Computed values

When Cs2Tl3Cl5 (C2/m) is calculated with PBEsol, the Debye characteristic temperature from elastic data is 89.87 K.

We ran PBEsol on ZrTa₃Ga₂ (#42) and found that its Debye characteristic temperature from elastic data is 385.7 K.

When Fe13CoIr2 (P4/mmm) is calculated with PET-OMat-S (machine-learned potential), the Debye characteristic temperature from elastic data is 423.7 K.

When CaYS₂ (#123) is calculated with PBEsol, the Debye characteristic temperature from elastic data is 445.8 K.

We ran PBEsol on Ni₂B (#62) and found that its Debye characteristic temperature from elastic data is 545.4 K.

We ran LDA on Fe₆AlGaSi₄ (#191) and found that its Debye characteristic temperature from elastic data is 602.8 K.

We ran PBEsol on HfIrCoAl (F-43m) and found that its Debye characteristic temperature from elastic data is 345.1 K.

When ScBiO₄ (#13) is calculated with PBEsol, the Debye characteristic temperature from elastic data is 430.9 K.

When GaAlSTe₂ (#9) is calculated with r2SCAN, the Debye characteristic temperature from elastic data is 220.2 K.

We ran LDA on Mg₅S₄Se (#139) and found that its Debye characteristic temperature from elastic data is 534.7 K.

When Ca₃Cd₄ (#71) is calculated with PET-MAD-S 1.6 (machine-learned potential), the Debye characteristic temperature from elastic data is 204.5 K.

We ran HSE06 on Mg₂ZnV₂O₈ (#12) and found that its Debye characteristic temperature from elastic data is 592.9 K.